## metallic rhodium (Rh) (Fm-3m), cleavage fracture on a (111) plane decorated with Fe_Rh substitutional defects, Fe in the uncleaved crystal, Fe areal density 4.0 nm⁻², i.e. 1 per 4 primitive 2D cells, uncharged cell, interlayer spacing 2.19 Å at the cut
DFT (r2SCAN) results
remark: r2SCAN probably overstates the clean faces' magnetism
Bader charge of Fe: 0.80 e
shortest Fe-Rh distance: 2.671 Å
magnetic moment of Fe: 3.42 μB
expansion normal to the sheet: 0.01 Å

## the reaction CH3CH(CH3)OH* → CH3CH(CH2)OH* + H* on Mo(110) precovered with 5.3 Br per nm², 1.12 nm² cell
r²SCAN+rVV10//rev-vdW-DF2 results
remark: the same calculation in rev-vdW-DF2 missed its lab check on clean surfaces' barriers; the layer rearranges into a higher form than its reference, and a lower one may exist
activation barrier from the adsorbed reactant: 0.93 eV